With DFT (r2SCAN), we obtain for Al substituting for V in Sr3V2O8 in R-3m (25% Al) a unit-cell parameter a of 5.605 Å, a cell length c of 20.20 Å and a lattice volume change on a per-atom basis of 0.246 %.
With DFT (r2SCAN), we obtain for TaRh₂ in Cmmm a unit-cell parameter a of 3.917 Å, a b-axis lattice constant of 12.01 Å, a cell length c of 3.813 Å, a density ρ of 14.32 g/cm3, a mean distance to the closest neighbouring atom of 2.691 Å and a shortest nearest-neighbor distance of 2.658 Å.
Calculations on lead incorporated on the bismuth sublattice (PbBi) in BiTeSe₄ in P1̄ (on 1 of 6 sublattice sites) with rVV10 yield a unit-cell parameter a of 4.041 Å, a b-axis lattice constant of 6.490 Å, a cell length c of 7.052 Å, a mean dopant–neighbour distance over the 6 closest atoms of 2.953 Å and a lattice volume change on a per-atom basis of -0.378 %.
Calculations on FePt₂ in I4₁/amd with DFT (PBEsol) yield a unit-cell parameter a of 3.828 Å, a cell length c of 22.97 Å, a density ρ of 17.60 g/cm3, a mean distance to the closest neighbouring atom of 2.672 Å and a shortest nearest-neighbor distance of 2.653 Å.